First-principles data

According to PBEsol, cubic ZnO$_{2}$ (#205) (+2% biaxial strain in the (001) plane) (remark: without LO-TO splitting) has a highest zone-center phonon of 859 cm-1.